First-principles data

amorphous oxide with a metal composition of In:Ga:Zn = 1:3:6, O atom (neighbours Ga at 1.83 Å (which has 4 O), Zn at 1.93 Å (3 O), In at 2.07 Å (5 O); 3.49 Å from the defect) at an O vacancy holding one H (charge 0; as H on metal; the missing O was bonded to 1 In, 1 Ga and 2 Zn; nearest metals Zn at 1.7 Å, Zn at 1.9 Å, Ga at 2.2 Å, In at 2.3 Å and Zn at 2.8 Å) by HSE06 on r²SCAN geometries (remark: not checked against measurements; a learned potential made the glass; it may ionize in a larger cell; this form is never the stable one in HSE06) => isotropic ¹⁷O hyperfine coupling -27.4 MHz, principal ¹⁷O hyperfine value (smallest in size) -21.1 MHz, principal ¹⁷O hyperfine value (middle in size) -21.2 MHz, principal ¹⁷O hyperfine value (largest in size) -39.8 MHz